r2SCAN run on ordered Ga₀.₅Al₀.₅F₃ [R-3], (11-20) surface, terminated by a half-occupied layer of F, with a half-occupied layer of F and F beneath finished: specific surface energy = 0.98 J/m^2
r2SCAN run on Ca2TiO4 [Pnma], (100) surface, ending in Ca over 2 O finished: specific surface energy = 0.92 J/m^2
r2SCAN run on Cr2VTe4 [C2/m], (100) surface, ending in half a plane of V over Te finished: specific surface energy = 0.60 J/m^2
r2SCAN run on L12 FePt₃ [Pm-3m], (111) surface, FePt₃-terminated, with FePt₃ beneath finished: specific surface energy = 1.88 J/m^2